Computed values

gas-phase reaction Mo(CH2CHCH2)4 → Mo(CH2CHCH2)2 + CH2CHCH2CH2CHCH2 / rev-vdW-DF2//PBE0-D3(BJ) (remark: not checked against measurements; a ground state's spin is unsure) / reaction enthalpy at 298 K: 240.5 kJ/mol